First-principles data

Ca2AuP (Fm-3m) by vdW-DF3-opt2 (remark: without LO-TO splitting) -> highest zone-center phonon frequency 199 cm⁻¹